compound	symmetry	theory	result
WMg2CaN4	Pmn2_1	DFT-r2SCAN	n-type DOS effective mass 1.7 m_0; Nc at 300 K 5.5e+19 cm⁻³; splitting between the lowest and second-lowest conduction bands 0.07 eV; mh* 3.5 m_0; mdh* 4.8 m_0; VB effective density of states at 300 K 2.6e+20 cm⁻³
SrB2H8	Pbcn	DFT-r2SCAN	n-type DOS effective mass 1.8 m_0; Nc at 300 K 5.9e+19 cm⁻³; splitting between the lowest and second-lowest conduction bands 0.00 eV; mh* 1.9 m_0; mdh* 1.6 m_0; VB effective density of states at 300 K 5.1e+19 cm⁻³
Li3Ni2OsO6	C2/m	r2SCAN+U	n-type DOS effective mass 7.0 m_0; Nc at 300 K 4.6e+20 cm⁻³; gap to the next-higher conduction band in the same spin channel 0.37 eV; mh* 7.0 m_0; mdh* 14 m_0; VB effective density of states at 300 K 1.3e+21 cm⁻³
Cu2CoCl4	I-42m	r2SCAN+U	n-type DOS effective mass 10 m_0; Nc at 300 K 8.4e+20 cm⁻³; gap to the next-higher conduction band in the same spin channel 0.01 eV; mh* 9.1 m_0; mdh* 14 m_0; VB effective density of states at 300 K 1.4e+21 cm⁻³
Yb2TeO6	P321	DFT-r2SCAN	n-type DOS effective mass 23 m_0; Nc at 300 K 2.8e+21 cm⁻³; gap to the next-higher conduction band in the same spin channel 0.00 eV; E_CBM(opposite spin) − E_CBM 2.80 eV; mh* 28 m_0; mdh* 11 m_0
VTiO4	P2_1/c	r2SCAN+U	n-type DOS effective mass 2.3 m_0; Nc at 300 K 8.9e+19 cm⁻³; gap to the next-higher conduction band in the same spin channel 0.29 eV; mh* 6.8 m_0; mdh* 21 m_0; VB effective density of states at 300 K 2.4e+21 cm⁻³
TlLaSe2O6	C2/c	DFT-r2SCAN	n-type DOS effective mass 2.3 m_0; Nc at 300 K 8.5e+19 cm⁻³; splitting between the lowest and second-lowest conduction bands 0.24 eV; mh* 3.8 m_0; mdh* 9.4 m_0; VB effective density of states at 300 K 7.2e+20 cm⁻³
NiBiO4	I4_1md	r2SCAN+U	n-type DOS effective mass 0.30 m_0; Nc at 300 K 4.2e+18 cm⁻³; gap to the next-higher conduction band in the same spin channel 0.24 eV; E_CBM(opposite spin) − E_CBM 0.04 eV; mh* 1.9 m_0; mdh* 1.2 m_0